Simulation summary

Cu2 Se4 Sn1 Sr1 in I4̄2m, tetragonal, external pressure of 6 GPa by HSE06 → volume per atom 22 Å³/atom